Computed values

Ti4Mo3 in R-3m, (10-11) surface, 11.3 Å film by r²SCAN → density of states within about 0.2 eV of the Fermi level 1.391 states/eV per atom